formula; symmetry; functional; computed band gap [eV]
Cr2(SO4)3; R-3; r2SCANh; 4.32
NaBa2Cu3S5; C2/m, monoclinic; rVV10; 0.29